First-principles data

formula	symmetry	system	functional	result	experiment
iron arsenic sulfide	P2_1/c, no. 14	-	HSE06	calculated smallest direct gap 1.739 eV	band gap 0.78 eV
intermetallic Ag4In7Sn	P-43m, no. 215	-	LDA	energy of formation -0.02 eV per atom	-
ZrSiC2	R3m	+1.6% uniaxial strain along [0001], other dimensions held	rSCAN	hole mass (harmonic mean over directions) 0.778 m_e	-
O6Si2Sn	C222, no. 21	P = 12 GPa	PET-OMat-S (machine-learned potential)	volume 12.0 Å³ per atom	-